Computed values

| Formula | Symmetry | System | Method | Remark | Result |
|---|---|---|---|---|---|
| Mn5Ni | P-62m | - | MEAM (force field) | - | G_VRH 44.87 GPa; VRH-averaged elastic modulus E 121.7 GPa; C11 205.5 GPa; C12 114.3 GPa; C13 101.6 GPa; C33 219.8 GPa |
| TiPdSi | P63mc | - | r²SCAN | - | enthalpy of formation -0.76 eV atom⁻¹ |
| alpha-CaF2 | - | biaxial ε∥ = +3%, (110) plane | PBEsol | - | electron band mass 0.55 m₀ |
| PtMoO4 | P21212 | - | LDA | doubtful: it includes the strain energy of another functional's geometry | ΔE vs. P2/c order 49.17 meV atom⁻¹ |
| WRh2Al | P4/mmm | biaxial ε∥ = +2%, (100) plane | mTASK | - | density of states N(E) averaged over approximately EF ± 0.2 eV 0.276 states/eV per atom; Fermi velocity averaged over the Fermi surface 6.809 10⁵ m/s |
| Y2Si2S7 | C2/m | - | HSE06 | - | computed bandgap energy 2.48 eV |
| Nb6CoPt | Pm-3 | - | HSE06 | - | computed bandgap energy 0.00 eV |
| PdAgGa2 | P4/mmm | in the unit cell of PdCuGa2 | r²SCAN | - | mean NN distance 2.616 Å; mean distance between the silver site and the 14 closest atoms 2.829 Å |
| Y3Sb2Se | Immm | - | SG4 | - | volume per atom 26.7 Å^3/atom |
| BaLaFeNbO6 | I-4 | - | MS2 | - | computed bandgap energy 1.27 eV |
| AgGa2PSe2 | I-4m2 | (001) biaxial strain, ε∥ = +1%, ε⊥ = 0 | HSE06 | - | computed bandgap energy 1.23 eV |
| MnGaB | Cmmm | - | MACE-MPA-0 (machine-learned potential) | - | enthalpy of formation -0.34 eV atom⁻¹ |